Simulation summary

A 2D sheet of PbPTe3 [R-3] (1 monolayer) was studied in LDA, where its cleavage energy equals 0.19 J/m².
A 2D sheet of ordered GeS0.5Se0.5 [P21/m] (layer count 3) was studied in rev-vdW-DF2, where its cleavage energy equals 0.53 J/m².
A 2D sheet of ordered PtSe1.5Te0.5 [P3m1] (layer count 2) was studied in LDA, where its cleavage energy equals 0.59 J/m².
A 2D sheet of ordered GaTe0.5Se0.5 [P3m1] (layer count 2) was studied in LDA, where its cleavage energy equals 0.16 J/m².
A 2D sheet of Bi3SbTe6 [Cm] (1 monolayer) was studied in PET-OMAD-S+D3(BJ) (machine-learned potential), where its cleavage energy equals 0.73 J/m².
Within PBE+D3(BJ), a sheet of BiSbS3 [Cm] (1 layer) is found to have a cleavage energy of 0.34 J/m².
Within PBE+D3(BJ), a 2D sheet of HfSSe [P-3m1] (1 monolayer) is found to have a cleavage energy of 0.41 J/m².
A sheet of Ta2PdSe6 [C2/m] (2 layers) was studied in PBE+D3(BJ), where its cleavage energy equals 0.56 J/m².
A 2D sheet of ordered Hf0.5Zr0.5S2 [P2/m] (1 monolayer) was studied in PBE+D3(BJ), where its cleavage energy equals 0.40 J/m².
Within PET-MAD-S 1.6+D3(BJ) (machine-learned potential), a 2D sheet of Mo3S4Se2 [Cm] (1 monolayer) is found to have a cleavage energy of 0.45 J/m².
A sheet of MgAu2SiS4 [Pmn21] (2 layers) was studied in PET-MAD-S 1.6+D3(BJ) (machine-learned potential), where its cleavage energy equals 0.42 J/m².
A 2D sheet of ordered SnS1.5Se0.5 [Pmn21] (1 monolayer) was studied in LDA, where its cleavage energy equals 0.29 J/m².
A 2D sheet of ordered NiPS1.5Te1.5 [Cm] (1 monolayer) was studied in rev-vdW-DF2, where its cleavage energy equals 0.34 J/m².
A sheet of PtPBr [P3m1] (1 layer) was studied in PET-OMat-S (machine-learned potential) (remark: doubtful: it includes the strain energy of another functional's geometry), where its cleavage energy equals -0.05 J/m².
Within PBE+D3(BJ), a sheet of InGaSSe [R3m] (2 layers) is found to have a cleavage energy of 0.30 J/m².
Within MACE-MPA-0+D3(BJ) (machine-learned potential), a 2D sheet of ordered WSe1.5Te0.5 [C2/m] (layer count 2) is found to have a cleavage energy of 0.57 J/m².